monoclinic RuPtNi₂Ge₄ (Pm, monoclinic) was studied in DFT-LDA (remark: doubtful: it includes the strain energy of another functional's geometry), where its heat of formation equals -0.39 eV atom⁻¹.
La2Pt2SiGe (Pmm2) (2 + 2 superlattice) was studied in PET-OMat-S (machine-learned potential), where its heat of formation equals -1.13 eV atom⁻¹.
orthorhombic NbVO₄ (Pmn2₁, orthorhombic) (superlattice, 2/2 stacking) was studied in MACE-MPA-0 (machine-learned potential), where its bulk modulus B equals 144 GPa.
Within revPBE, rhombohedral BaSrZnMoO₆ (R-3m, rhombohedral) (superlattice, 2/2 stacking) (remark: doubtful: it includes the strain energy of another functional's geometry) is found to have a heat of formation of -2.09 eV atom⁻¹.